formula  symmetry  case  method  remark  result
phosphosilicate glass with one P to eight Si (modelled as Si32P4O74)  -  reaction P-O + H2 → P-H + H-O of one molecule with one P-O bond, at one 1.57 Å bond picked as typical, with the attacked P bonded to 4 O, and the leaving O to 1 P and 1 Si at an angle of 153° to the bond  r²SCAN+rVV10  this method missed its lab check on reaction energies; the glass is a bond-switching model  ΔE_rxn (vs. free molecule + empty glass, negative = favourable) 0.38 eV
m-HfO2  -  Mg incorporated on the Hf sublattice, net spin 1 μB at charge -1 and 0 μB at charge -2  DD-r²SCAN + one-dimensional multiphonon theory with HSE06 coupling  one charge is never the lowest (negative U); the host also self-traps holes; from an extrapolated curve; near or past the s-wave limit, so it only shows fast capture; such values missed their lab check badly, and real capture can be far faster  hole capture cross section by direct multiphonon emission at 300 K for the defect in charge state -2 2.8e-12 cm²
AlN  P63mc  ordered alloy with As on 1 of 8 N sites, wurtzite structure, neutral Al8N7As cell of symmetry P3m1, in tension along [0001], other stresses relaxed  RPBE  -  true stress at 1% elongation 2.72 GPa; true stress at 2.5% elongation 6.77 GPa; true stress at 5% elongation 13.2 GPa; true stress at 7.5% elongation 18.8 GPa; true stress at 8.8% elongation 21.0 GPa; true stress at 10% elongation 22.8 GPa
gas-phase dissociative ionization e⁻ + SiH2(SMe2) → SiH(SMe2)⁺ + H + 2 e⁻  -  -  CCSD(T)//ωB97X-D3(BJ)  not checked against measurements  thermodynamic energy threshold E_thr at 0 K 9.53 eV